DFT results

- amorphous Ga-Zn oxide (Ga:Zn = 1:5), Zn atom (bonded to 4 O; 3.01 Å from the defect) at an O vacancy holding one H (charge -1; as H on metal; the missing O was bonded to 5 Zn; nearest metals Zn at 2.0 Å, Zn at 2.0 Å, Zn at 2.2 Å, Zn at 2.4 Å and Zn at 2.5 Å): r2SCAN meta-GGA (remark: not checked against measurements; a learned potential made the glass; it may ionize in a larger cell; metals trap two of the electrons, and in HSE06 such forms are almost never as stable as charge +1; without the cell's charged background, about 0.2 eV higher per unit of positive charge; with the core hole its sign may differ) Zn 1s binding energy shift in the initial-state approximation, relative to the Zn mean in the pristine film -0.37 eV, ΔE$_B$(Zn 1s, initial state) with respect to the same site in the defect-free cell 0.09 eV
- In-Zn-O in the amorphous phase (In:Zn at. ratio 1:2), Zn atom (bonded to 4 O; 3.28 Å from the defect) at interstitial H (charge -1; as H on metal; nearest metals Zn at 1.6 Å, Zn at 1.7 Å, In at 2.8 Å, Zn at 2.8 Å and Zn at 3.3 Å): r2SCAN meta-GGA (remark: not checked against measurements; a learned potential made the glass; usually not the lowest form at this charge; without the cell's charged background, about 0.2 eV higher per unit of positive charge; with the core hole its sign may differ) Zn 1s binding energy shift in the initial-state approximation, relative to the Zn mean in the pristine film 0.23 eV, ΔE$_B$(Zn 1s, initial state) with respect to the same site in the defect-free cell -0.20 eV
- amorphous Ga-Zn oxide (Ga:Zn = 1:1), Zn atom (bonded to 5 O; 3.80 Å from the defect) at an O vacancy holding one H (charge -1; as H on metal; the missing O was bonded to 2 Ga and 1 Zn; nearest metals Ga at 1.8 Å, Ga at 1.8 Å, Zn at 2.4 Å, Zn at 3.0 Å and Zn at 3.3 Å): r2SCAN meta-GGA (remark: not checked against measurements; a learned potential made the glass; metals trap two of the electrons; without the cell's charged background, about 0.2 eV higher per unit of positive charge; with the core hole its sign may differ) Zn 1s binding energy shift in the initial-state approximation, relative to the Zn mean in the pristine film -0.48 eV, ΔE$_B$(Zn 1s, initial state) with respect to the same site in the defect-free cell 0.05 eV
- In-Zn-O in the amorphous phase (In:Zn at. ratio 1:5), Zn atom (bonded to 4 O; 3.32 Å from the defect) at an O vacancy (charge +2; the missing O was bonded to 1 In and 3 Zn; nearest metals Zn at 2.2 Å, In at 2.3 Å, Zn at 2.3 Å, Zn at 2.5 Å and Zn at 3.3 Å): r2SCAN meta-GGA (remark: not checked against measurements; a learned potential made the glass; without the cell's charged background, about 0.2 eV higher per unit of positive charge; with the core hole its sign may differ) Zn 1s binding energy shift in the initial-state approximation, relative to the Zn mean in the pristine film 0.01 eV, ΔE$_B$(Zn 1s, initial state) with respect to the same site in the defect-free cell -0.38 eV
- In-Zn-O in the amorphous phase (In:Zn at. ratio 2:1), Zn atom (with a share of the trapped electrons; neighbours O at 1.90, 2.07 and 2.13 Å; nearest metal In at 2.56 Å; 3.78 Å from the defect) at interstitial H (charge -1; as a hydroxyl; nearest metals Zn at 2.5 Å, Zn at 2.7 Å, In at 2.7 Å, In at 3.0 Å and In at 3.0 Å): r2SCAN meta-GGA (remark: not checked against measurements; a learned potential made the glass; the structure isn't a minimum in HSE06; it may ionize in a larger cell; metals trap two of the electrons, and in HSE06 such forms are almost never as stable as charge +1; includes a lasting rearrangement of the glass; without the cell's charged background, about 0.2 eV higher per unit of positive charge; with the core hole its sign may differ) Zn 1s binding energy shift in the initial-state approximation, relative to the Zn mean in the pristine film 0.53 eV, ΔE$_B$(Zn 1s, initial state) with respect to the same site in the defect-free cell 0.27 eV
- amorphous In-Ga-Zn oxide (In:Ga:Zn = 2:1:3), Zn atom (bonded to 4 O; 3.14 Å from the defect) at an O vacancy holding two H (charge 0; as two H on metals; the missing O was bonded to 3 In and 1 Zn; nearest metals In at 2.0 Å, Zn at 2.3 Å, In at 2.5 Å, In at 2.5 Å and Zn at 2.6 Å): r2SCAN meta-GGA (remark: not checked against measurements; a learned potential made the glass; with the core hole its sign may differ) Zn 1s binding energy shift in the initial-state approximation, relative to the Zn mean in the pristine film 0.52 eV, ΔE$_B$(Zn 1s, initial state) with respect to the same site in the defect-free cell -0.07 eV
- amorphous indium gallium zinc oxide with an atomic ratio of In:Ga:Zn = 1:3:6, Zn atom (bonded to 4 O; 3.93 Å from the defect) at an O vacancy (charge 0; the missing O was bonded to 4 Zn; nearest metals Zn at 1.6 Å, Zn at 1.8 Å, Zn at 1.9 Å, Zn at 2.6 Å and Ga at 3.5 Å): r2SCAN meta-GGA (remark: not checked against measurements; a learned potential made the glass; with the core hole its sign may differ) Zn 1s binding energy shift in the initial-state approximation, relative to the Zn mean in the pristine film 0.01 eV, ΔE$_B$(Zn 1s, initial state) with respect to the same site in the defect-free cell -0.07 eV
- amorphous Ga-Zn oxide (Ga:Zn = 1:2), Zn atom (bonded to 4 O; 3.62 Å from the defect) at an O vacancy (charge +2; the missing O was bonded to 4 Zn; nearest metals Zn at 1.9 Å, Zn at 2.1 Å, Zn at 2.4 Å, Zn at 3.0 Å and Zn at 3.3 Å): r2SCAN meta-GGA (remark: not checked against measurements; a learned potential made the glass; without the cell's charged background, about 0.2 eV higher per unit of positive charge; with the core hole its sign may differ) Zn 1s binding energy shift in the initial-state approximation, relative to the Zn mean in the pristine film -0.17 eV, ΔE$_B$(Zn 1s, initial state) with respect to the same site in the defect-free cell -0.17 eV